Calculated properties

Calculations on tricarbonyl(trimethylenemethane)ruthenium adsorbed on a full inhibitor layer of 1,2,4-triazole (bound by triazole → C2H2N3* + ½ H2; 5.6 per nm²), less one molecule per cell, on bare TiN(100) (1.78 nm² cell) with transition-state theory on r2SCAN+rVV10 (remark: not checked against measurements; with estimated vibrations) yield an Arrhenius activation energy for molecular desorption (250 °C) of 0.86 eV, a log10 of the pre-exponential for desorption of the adsorbed molecule without reaction, in s⁻¹, at 250 °C of 17.6, a common logarithm of k$_{des}$ in s⁻¹ for the molecularly adsorbed species leaving intact at 150 °C of 7.3, a common logarithm of k$_{des}$ in s⁻¹ for the molecularly adsorbed species leaving intact at 250 °C of 9.3 and a common logarithm of k$_{des}$ in s⁻¹ for the molecularly adsorbed species leaving intact at 350 °C of 10.6.
With transition-state theory on r2SCAN+rVV10, we obtain for RuO4 adsorbed on a full inhibitor layer of butylamine (bound by BuNH2 → C4H11N*; 1.7 per nm²), less one molecule per cell, on amorphous Si$_3$N$_4$ with 4.3×10¹⁴ cm⁻² NH$_2$ and 4.3×10¹⁴ cm⁻² NH (1.16 nm² cell) (remark: not checked against measurements; a better pose may have been missed; one patch of a glass that a learned potential made; the adsorbed precursor is ionized, so this holds only at about one per cell; the slab has a lower form; with estimated vibrations) an Arrhenius activation energy for molecular desorption (250 °C) of 0.85 eV, a log10 of the pre-exponential for desorption of the adsorbed molecule without reaction, in s⁻¹, at 250 °C of 15.4, a common logarithm of k$_{des}$ in s⁻¹ for the molecularly adsorbed species leaving intact at 150 °C of 5.3, a common logarithm of k$_{des}$ in s⁻¹ for the molecularly adsorbed species leaving intact at 250 °C of 7.2 and a common logarithm of k$_{des}$ in s⁻¹ for the molecularly adsorbed species leaving intact at 350 °C of 8.5.
Calculations on butanoic acid adsorbed on amorphous Al$_2$O$_3$ with 7.2 OH/nm² (1.11 nm² cell) with transition-state theory on r2SCAN+rVV10 (remark: not checked against measurements; one patch of a glass that a learned potential made; the slab has a lower form) yield an Arrhenius activation energy for molecular desorption (250 °C) of 1.50 eV, a log10 of the pre-exponential for desorption of the adsorbed molecule without reaction, in s⁻¹, at 250 °C of 18.8, a common logarithm of k$_{des}$ in s⁻¹ for the molecularly adsorbed species leaving intact at 150 °C of 1.0, a common logarithm of k$_{des}$ in s⁻¹ for the molecularly adsorbed species leaving intact at 250 °C of 4.4, a common logarithm of k$_{des}$ in s⁻¹ for the molecularly adsorbed species leaving intact at 350 °C of 6.7 and a common logarithm of k$_{des}$ in s⁻¹ for the molecularly adsorbed species leaving intact at 450 °C of 8.3.
Calculations on MoO2Cl2 adsorbed on a full inhibitor layer of ethanol (bound by EtOH → C2H5O* + ½ H2; 4.7 per nm²), less one molecule per cell, on bare Cu(111) (1.48 nm² cell) with transition-state theory on r2SCAN+rVV10 (remark: not checked against measurements; a better pose may have been missed; the inhibitors move aside, over an unknown barrier; with estimated vibrations) yield an Arrhenius activation energy for molecular desorption (400 °C) of 1.81 eV, a log10 of the pre-exponential for desorption of the adsorbed molecule without reaction, in s⁻¹, at 400 °C of 17.4, a common logarithm of k$_{des}$ in s⁻¹ for the molecularly adsorbed species leaving intact at 250 °C of 0.0, a common logarithm of k$_{des}$ in s⁻¹ for the molecularly adsorbed species leaving intact at 400 °C of 3.9 and a common logarithm of k$_{des}$ in s⁻¹ for the molecularly adsorbed species leaving intact at 550 °C of 6.3.
With transition-state theory on optB88-vdW//r2SCAN+rVV10, we obtain for H2O adsorbed on a full inhibitor layer of (dimethylamino)trimethylsilane (bound by SiMe3(NMe2) → SiC5H14N* + ½ H2; 1.9 per nm²) on bare Ru(0001) slab (1.57 nm² cell) (remark: r2SCAN+rVV10 missed its lab check on layers' densities and losses) an Arrhenius activation energy for molecular desorption (250 °C) of 0.32 eV, a common logarithm of k$_{des}$ in s⁻¹ for the molecularly adsorbed species leaving intact at 150 °C of 12.0 and a common logarithm of k$_{des}$ in s⁻¹ for the molecularly adsorbed species leaving intact at 250 °C of 12.8.
With transition-state theory on rev-vdW-DF2//r2SCAN+rVV10, we obtain for MoCl5 adsorbed on a full inhibitor layer of acetylacetone (enol) (bound by Hacac + OH* → C5H7O2* + H2O; 3.1 per nm²), less one molecule per cell, on amorphous Ta$_2$O$_5$ with 4.7 OH/nm² (1.27 nm² cell) (remark: not checked against measurements; one patch of a glass that a learned potential made; the slab has a lower form; with estimated vibrations) an Arrhenius activation energy for molecular desorption (400 °C) of 1.21 eV, a common logarithm of k$_{des}$ in s⁻¹ for the molecularly adsorbed species leaving intact at 250 °C of 5.6, a common logarithm of k$_{des}$ in s⁻¹ for the molecularly adsorbed species leaving intact at 400 °C of 8.2 and a common logarithm of k$_{des}$ in s⁻¹ for the molecularly adsorbed species leaving intact at 550 °C of 9.8.
With transition-state theory on rev-vdW-DF2//r2SCAN+rVV10, we obtain for MoF6 adsorbed on a full inhibitor layer of butanethiol (bound by BuSH → C4H9* + S* + ½ H2; 2.7 per nm²) on bare W(110) slab (1.48 nm² cell) (remark: not checked against measurements; the inhibitors move aside, over an unknown barrier; with estimated vibrations) an Arrhenius activation energy for molecular desorption (400 °C) of 1.51 eV, a common logarithm of k$_{des}$ in s⁻¹ for the molecularly adsorbed species leaving intact at 250 °C of 2.0, a common logarithm of k$_{des}$ in s⁻¹ for the molecularly adsorbed species leaving intact at 400 °C of 5.3 and a common logarithm of k$_{des}$ in s⁻¹ for the molecularly adsorbed species leaving intact at 550 °C of 7.3.
With transition-state theory on optB88-vdW//r2SCAN+rVV10, we obtain for (1,3-cyclohexadiene)(p-cymene)ruthenium adsorbed on a full inhibitor layer of bis(dimethylamino)dimethylsilane (bound by SiMe2(NMe2)2 + H* → SiC4H12N* + C2H7N; 2.1 per nm²) on amorphous SiO$_2$ with 4.1 OH/nm² (1.45 nm² cell) (remark: not checked against measurements; one patch of a glass that a learned potential made; the slab has a lower form; with estimated vibrations) an Arrhenius activation energy for molecular desorption (250 °C) of 1.06 eV, a common logarithm of k$_{des}$ in s⁻¹ for the molecularly adsorbed species leaving intact at 150 °C of 6.3, a common logarithm of k$_{des}$ in s⁻¹ for the molecularly adsorbed species leaving intact at 250 °C of 8.7 and a common logarithm of k$_{des}$ in s⁻¹ for the molecularly adsorbed species leaving intact at 350 °C of 10.4.
With transition-state theory on optB88-vdW//r2SCAN+rVV10, we obtain for HfCl4 adsorbed on bare WC(0001), ending in W (0.88 nm² cell) (remark: not checked against measurements; a lower, reacted state exists; the adsorbed molecule has a nearly broken bond) an Arrhenius activation energy for molecular desorption (250 °C) of 2.24 eV, a common logarithm of k$_{des}$ in s⁻¹ for the molecularly adsorbed species leaving intact at 150 °C of -9.3, a common logarithm of k$_{des}$ in s⁻¹ for the molecularly adsorbed species leaving intact at 250 °C of -4.2, a common logarithm of k$_{des}$ in s⁻¹ for the molecularly adsorbed species leaving intact at 350 °C of -0.7 and a common logarithm of k$_{des}$ in s⁻¹ for the molecularly adsorbed species leaving intact at 450 °C of 1.7.
With transition-state theory on optB88-vdW//r2SCAN+rVV10, we obtain for MoO2Br2 adsorbed on a full inhibitor layer of bis(dimethylamino)dimethylsilane (bound by SiMe2(NMe2)2 → SiC6H17N2* + ½ H2; 2.0 per nm²), less one molecule per cell, on bare Mo(110) (1.54 nm² cell) (remark: not checked against measurements; with estimated vibrations) an Arrhenius activation energy for molecular desorption (400 °C) of 5.44 eV, a common logarithm of k$_{des}$ in s⁻¹ for the molecularly adsorbed species leaving intact at 250 °C of -34.2, a common logarithm of k$_{des}$ in s⁻¹ for the molecularly adsorbed species leaving intact at 400 °C of -22.5 and a common logarithm of k$_{des}$ in s⁻¹ for the molecularly adsorbed species leaving intact at 550 °C of -15.1.
Calculations on HfCl4 adsorbed on a full inhibitor layer of (dimethylamino)trimethylsilane (bound by SiMe3(NMe2) + H* → SiC3H9* + C2H7N; 2.7 per nm²) on a-MoO$_3$ surface (4.1 OH nm⁻²) representing the native oxide of molybdenum (1.46 nm² cell) with transition-state theory on rev-vdW-DF2//r2SCAN+rVV10 (remark: not checked against measurements; one patch of a glass that a learned potential made; with estimated vibrations) yield an Arrhenius activation energy for molecular desorption (250 °C) of 0.76 eV, a common logarithm of k$_{des}$ in s⁻¹ for the molecularly adsorbed species leaving intact at 150 °C of 8.8, a common logarithm of k$_{des}$ in s⁻¹ for the molecularly adsorbed species leaving intact at 250 °C of 10.5 and a common logarithm of k$_{des}$ in s⁻¹ for the molecularly adsorbed species leaving intact at 350 °C of 11.7.
With transition-state theory on optB88-vdW//r2SCAN+rVV10, we obtain for dicarbonyl(cyclopentadienyl)(ethyl)ruthenium adsorbed on amorphous HfO$_2$ with 6.7 OH/nm² (1.19 nm² cell) (remark: not checked against measurements; one patch of a glass that a learned potential made) an Arrhenius activation energy for molecular desorption (250 °C) of 1.04 eV, a common logarithm of k$_{des}$ in s⁻¹ for the molecularly adsorbed species leaving intact at 150 °C of 5.8, a common logarithm of k$_{des}$ in s⁻¹ for the molecularly adsorbed species leaving intact at 250 °C of 8.2, a common logarithm of k$_{des}$ in s⁻¹ for the molecularly adsorbed species leaving intact at 350 °C of 9.8 and a common logarithm of k$_{des}$ in s⁻¹ for the molecularly adsorbed species leaving intact at 450 °C of 11.0.
Calculations on HfCl4 adsorbed on disordered RuO$_2$ on Ru(0001) with an OH density of 3.8 nm⁻² (ruthenium native-oxide model) (1.57 nm² cell) with transition-state theory on r2SCAN+rVV10 (remark: not checked against measurements; includes a change of the surface's moments; one patch of a glass that a learned potential made) yield an Arrhenius activation energy for molecular desorption (250 °C) of 2.36 eV, a log10 of the pre-exponential for desorption of the adsorbed molecule without reaction, in s⁻¹, at 250 °C of 17.4, a common logarithm of k$_{des}$ in s⁻¹ for the molecularly adsorbed species leaving intact at 150 °C of -10.7, a common logarithm of k$_{des}$ in s⁻¹ for the molecularly adsorbed species leaving intact at 250 °C of -5.3, a common logarithm of k$_{des}$ in s⁻¹ for the molecularly adsorbed species leaving intact at 350 °C of -1.7 and a common logarithm of k$_{des}$ in s⁻¹ for the molecularly adsorbed species leaving intact at 450 °C of 0.9.
With transition-state theory on rev-vdW-DF2//r2SCAN+rVV10, we obtain for HfCl4 adsorbed on amorphous WO$_3$ with 4.1 OH/nm² (model of the native oxide on W) (1.46 nm² cell) (remark: not checked against measurements; one patch of a glass that a learned potential made) an Arrhenius activation energy for molecular desorption (250 °C) of 0.94 eV, a common logarithm of k$_{des}$ in s⁻¹ for the molecularly adsorbed species leaving intact at 150 °C of 6.1, a common logarithm of k$_{des}$ in s⁻¹ for the molecularly adsorbed species leaving intact at 250 °C of 8.3, a common logarithm of k$_{des}$ in s⁻¹ for the molecularly adsorbed species leaving intact at 350 °C of 9.7 and a common logarithm of k$_{des}$ in s⁻¹ for the molecularly adsorbed species leaving intact at 450 °C of 10.7.
Calculations on MoF6 adsorbed on amorphous Si$_2$N$_2$O functionalized with NH$_2$ at 1.7/nm², OH at 3.4/nm² and NH at 3.4/nm² (1.18 nm² cell) with transition-state theory on rev-vdW-DF2//r2SCAN+rVV10 (remark: not checked against measurements; includes a surface proton's move; one patch of a glass that a learned potential made; the slab has a lower form) yield an Arrhenius activation energy for molecular desorption (250 °C) of 0.89 eV, a common logarithm of k$_{des}$ in s⁻¹ for the molecularly adsorbed species leaving intact at 150 °C of 7.9, a common logarithm of k$_{des}$ in s⁻¹ for the molecularly adsorbed species leaving intact at 250 °C of 9.9, a common logarithm of k$_{des}$ in s⁻¹ for the molecularly adsorbed species leaving intact at 350 °C of 11.3 and a common logarithm of k$_{des}$ in s⁻¹ for the molecularly adsorbed species leaving intact at 450 °C of 12.3.
With transition-state theory on HSE06-D3(BJ)//r2SCAN+rVV10, we obtain for dicarbonyl(methylcyclopentadienyl)(nitrosyl)molybdenum adsorbed on (3 NH$_2$ + 1 NH$_3$) per 4 top Al atoms on AlN(0001) (1.00 nm² cell) (remark: not checked against measurements; the polar slab has an unscreened field) an Arrhenius activation energy for molecular desorption (250 °C) of 0.63 eV, a common logarithm of k$_{des}$ in s⁻¹ for the molecularly adsorbed species leaving intact at 150 °C of 10.2, a common logarithm of k$_{des}$ in s⁻¹ for the molecularly adsorbed species leaving intact at 250 °C of 11.7 and a common logarithm of k$_{des}$ in s⁻¹ for the molecularly adsorbed species leaving intact at 350 °C of 12.6.